DFT results

| Compound | Symmetry | System | Method | Result |
|---|---|---|---|---|
| HfZrTi2Nb4Ge4 | Amm2, orthorhombic | under an applied pressure of 8 GPa | DFT-PBEsol | average DOS within approximately ±0.4 eV of the Fermi level 0.513 states/eV per atom |
| MnZn2Al6 | P-62c, hexagonal | - | DFT-r2SCAN | average DOS within approximately ±0.4 eV of the Fermi level 0.402 states/eV per atom; spin polarisation in the vicinity of the Fermi level -1.87 %; highest spin magnetic moment among all atomic sites 3.094 μB |